| formula | functional | Bader charge on the adsorbate (net) [e] | change in work function due to adsorption of one adsorbate per 1.57 nm² [eV] | harmonic ν_max of the adsorbate [cm^-1] |
|---|---|---|---|---|
| RhH(PF3)3 adsorbed on Rh(111) | rev-vdW-DF2 | -0.20 | 0.21 | 1087 |